Simulation summary

DFT (PBEsol) gives CdZn4S5 (P3m1) (+1% biaxial strain in the (0001) plane) a volume of 21 Å³/atom.

HSE06@PBE predicts that Cd5ZnS5Se (P3m1) has a calculated smallest direct gap of 1.674 eV.